EAM (force field) predicts that Co3Ni4Cu (P4mm) has a c44 of 110.0 GPa.
PET-OMat-S (machine-learned potential) predicts that ordered Ta0.5Nb0.5S4 (P422) has a c44 of 41.70 GPa.
MACE-MPA-0 (machine-learned potential) predicts that SrCdSn2O6 (R3) has a c44 of 34.38 GPa, a ν (Hill average) of 0.328, a longitudinal sound speed in the polycrystalline material of 5.324 km s⁻¹, a speed of sound (shear waves, polycrystal) of 2.692 km s⁻¹ and a Debye characteristic temperature from elastic data of 369.6 K.
GGA-PBEsol gives zinc germanium nitride (R3m) a c44 of 70.54 GPa.
SevenNet-l3i5 (machine-learned potential) predicts that Ca3TiCBi2 (P-6m2) has a c44 of 21.84 GPa and a maximum zone-centre vibrational frequency of the computational cell of 400.6 cm-1.
SevenNet-l3i5 (machine-learned potential) gives Mg2GeZnO4 (P4mm) a c44 of 1.14 GPa and a ν (Hill average) of 0.291.
PET-OMat-S (machine-learned potential) predicts that MoRuN2 (P63/mmc) has a c44 of 77.96 GPa.
MACE-MPA-0 (machine-learned potential) gives MnCoPd (P3m1) a c44 of 40.55 GPa, a ν (Hill average) of 0.326, a longitudinal sound speed in the polycrystalline material of 4.621 km s⁻¹, a speed of sound (shear waves, polycrystal) of 2.350 km s⁻¹ and a Debye characteristic temperature from elastic data of 328.9 K.